Computed values

crystal	symmetry	case	functional	remark	result
Pb6SeS5	C2/m	-	vdW-DF	-	computed widest gap in the density of states around E_F 0.863 eV; computed energy gap between occupied and unoccupied states 0.863 eV
(11-20) rhombohedral InAlPSb surface	R3m	4.2 Å slab	PBEsol	-	EA 3.5 eV
(110) cubic Ba-Ca compound BaCa surface	Pm-3m	16.4 Å slab	PBEsol	-	average nearest-neighbor distance ⟨d_NN⟩ 3.922 Å; slab thickness d between the centres of the outermost atoms 13.13 Å; minimum interatomic distance 3.845 Å
monoclinic TaWGe2Si2	C2/m	-	MACE-MPA-0 (machine-learned potential)	-	G_VRH 133.7 GPa; VRH Young's modulus 325.0 GPa
CdZnTe2 (cadmium zinc telluride)	-	thin (11-20)-oriented layer, roughly 9 Å in thickness, a {110} face of the cubic parent, outermost tellurium substituted with selenium	HSE06@PBE	-	VBM depth below vacuum 5.8 eV
(010) orthorhombic Fe-Ni compound Fe5Ni surface	Cmmm	3.9 Å slab	PBEsol	-	density of electronic states g(E) within roughly 0.2 eV on either side of the Fermi level 1.167 states/eV per atom; spin polarisation of the electronic states near the Fermi level -55.55 %; highest spin moment of any atom 2.702 Bohr magnetons
hexagonal WSeTe	P63mc	Mo_W, doped at 1 in 8, biaxially strained by -1.5% in the (0001) plane	PBE	doubtful: it includes the strain energy of another functional's geometry	ΔE_sub -0.4 eV
orthorhombic Ti2CTeSe	Cmcm	-	r2SCAN+rVV10	doubtful: it includes the strain energy of another functional's geometry	ΔH_mix relative to Ti2CTe2 (I4/mmm) and Ti2CSe2 (I4/mmm) 3.544 meV/atom